DFT results

tetragonal TiCu8 (I4/mmm, tetragonal) by DFT-PBEsol -> lowest ω_opt(Γ) (< 0 if imaginary) 139.2 cm^-1
Z-phase TaCrN by DFT-PBEsol -> lowest ω_opt(Γ) (< 0 if imaginary) 107.4 cm^-1
VMn2Co (Fm-3m) by DFT-PBEsol (remark: doubtful) -> lowest ω_opt(Γ) (< 0 if imaginary) 236.5 cm^-1
orthorhombic Cd4HgS4Se (Imm2, orthorhombic) by Stillinger-Weber (force field) -> lowest ω_opt(Γ) (< 0 if imaginary) 54.21 cm^-1
tetragonal Y4Sc3 (I4/mmm, tetragonal) by PET-OMAD-S (machine-learned potential) -> lowest ω_opt(Γ) (< 0 if imaginary) 50.57 cm^-1
cubic Sr8N4O (F-43m, cubic) by MACE-MPA-0+D3(BJ) (machine-learned potential) -> lowest ω_opt(Γ) (< 0 if imaginary) 80.09 cm^-1
cubic TiPdZn2 (F-43m, cubic) by PET-MAD-S 1.6 (machine-learned potential) -> lowest ω_opt(Γ) (< 0 if imaginary) 133.8 cm^-1
tetragonal Fe2Co3Pt5 (P4/mmm, tetragonal) by EAM (force field) -> lowest ω_opt(Γ) (< 0 if imaginary) 41.92 cm^-1
monoclinic LaY5Bi6 (C2/m, monoclinic) by PET-OMAD-S (machine-learned potential) -> lowest ω_opt(Γ) (< 0 if imaginary) 36.60 cm^-1
trigonal Rh3Zn2Sb (P-3m1, trigonal) by PET-OMAD-S (machine-learned potential) -> lowest ω_opt(Γ) (< 0 if imaginary) 111.1 cm^-1
orthorhombic In3Al2P2As3 (Imm2, orthorhombic) by PET-OMat-S+D3(BJ) (machine-learned potential) -> lowest ω_opt(Γ) (< 0 if imaginary) 44.10 cm^-1
TaRh2Zn (I4/mmm) by DFT-PBEsol -> lowest ω_opt(Γ) (< 0 if imaginary) 133.7 cm^-1
tetragonal ordered Ga0.8Al0.2Sb (I-4m2, tetragonal) by PET-OMAD-S (machine-learned potential) -> lowest ω_opt(Γ) (< 0 if imaginary) 44.06 cm^-1
orthorhombic Ru3GaAl2 (Cmmm, orthorhombic) by DFT-PBEsol -> lowest ω_opt(Γ) (< 0 if imaginary) 87.98 cm^-1
tetragonal Ba3Sr4 (I4/mmm, tetragonal) by PET-MAD-S 1.6 (machine-learned potential) -> lowest ω_opt(Γ) (< 0 if imaginary) 34.25 cm^-1
tetragonal Ti3Rh2Pd (P4/mmm, tetragonal) by DFT-PBEsol -> lowest ω_opt(Γ) (< 0 if imaginary) 76.10 cm^-1
Mg5In2Sn2 (C2/m) by DFT-PBEsol -> lowest ω_opt(Γ) (< 0 if imaginary) 55.39 cm^-1
hexagonal TaW2MoP4 (P-6m2, hexagonal) by SevenNet-l3i5 (machine-learned potential) -> lowest ω_opt(Γ) (< 0 if imaginary) 78.83 cm^-1
monoclinic In3Ga3S2Te4 (Cm, monoclinic) by rVV10 -> lowest ω_opt(Γ) (< 0 if imaginary) 34.28 cm^-1
rhombohedral Fe2Co3Ni2 (R3m, rhombohedral) by DFT-PBEsol -> lowest ω_opt(Γ) (< 0 if imaginary) 56.01 cm^-1
tetragonal Cu2PSe4 (I-42m, tetragonal) by DFT-PBEsol -> lowest ω_opt(Γ) (< 0 if imaginary) 66.01 cm^-1
trigonal Rh2Ni (P-3m1, trigonal) by DFT-PBEsol -> lowest ω_opt(Γ) (< 0 if imaginary) 75.66 cm^-1
tetragonal V3Ag2 (I4/mmm, tetragonal) by MACE-MPA-0 (machine-learned potential) (remark: doubtful: it relaxed to a cell whose proportions differ from the given one's by over 8%) -> lowest ω_opt(Γ) (< 0 if imaginary) 73.49 cm^-1
Fe4CoAl2 (R-3m) by DFT-PBEsol -> lowest ω_opt(Γ) (< 0 if imaginary) 170.1 cm^-1
orthorhombic Ca3RhCu (Pmmn, orthorhombic) by PET-OMat-S (machine-learned potential) -> lowest ω_opt(Γ) (< 0 if imaginary) 49.61 cm^-1
HgZn2SSe2 (I-4m2) by AM05 -> lowest ω_opt(Γ) (< 0 if imaginary) 25.37 cm^-1
rhombohedral Hf6Zn7 (R-3m, rhombohedral) by DFT-PBEsol -> lowest ω_opt(Γ) (< 0 if imaginary) 63.77 cm^-1
orthorhombic TiTa5W6 (Immm, orthorhombic) by EAM (force field) -> lowest ω_opt(Γ) (< 0 if imaginary) 81.66 cm^-1
cubic Sc2RuNi (Fm-3m, cubic) by DFT-PBEsol -> lowest ω_opt(Γ) (< 0 if imaginary) 161.9 cm^-1
FeNi5 (P4/mmm) by DFT (r2SCAN) -> lowest ω_opt(Γ) (< 0 if imaginary) 108.5 cm^-1
monoclinic SrIn2I4 (C2/m, monoclinic) by DFT-PBEsol -> lowest ω_opt(Γ) (< 0 if imaginary) 26.93 cm^-1
Hf2S2SeTe (Pm) by PET-OMat-S+D3(BJ) (machine-learned potential) -> lowest ω_opt(Γ) (< 0 if imaginary) 60.18 cm^-1